Computed values

At the r2SCAN+rVV10 level, Ge₃S₂Se₄ (space group P3̄m1, trigonal) (remark: without LO-TO splitting) shows a highest optical phonon frequency at Γ of 378 cm⁻¹.
At the DD-RSH-CAM level, CsCu2BiCl6 (space group R-3) shows a calculated band gap of 5.52 eV.
At the SevenNet-0 (machine-learned potential) level, TiVNb₂O₈ (space group Immm, orthorhombic) shows a Voigt–Reuss–Hill shear modulus of 57.43 GPa, a Young's modulus (Voigt–Reuss–Hill average) of 153.6 GPa, a highest Γ-point phonon frequency of the simulation cell of 643.4 cm⁻¹, a Voigt-Reuss-Hill Poisson ratio ν_VRH of 0.337, a polycrystalline longitudinal sound velocity of 6.912 km/s and a speed of sound (shear waves, polycrystal) of 3.425 km/s.
At the optB88-vdW level, VTaGe₄ (space group C2/m, monoclinic) (at 10 gigapascals) shows a cell volume per atom of 15.2 Å³/atom.